Calculated properties

1. tetragonal PdCoFe2(110) in P4/mmm, thickness t = 3.9 Å: DFT (PBE) density of states within about 0.2 eV of the Fermi level 0.912 states/eV per atom, largest spin moment on one atom 2.945 μB
2. Al(111), thickness t = 16.3 Å: DFT (PBE) density of states within about 0.2 eV of the Fermi level 0.440 states/eV per atom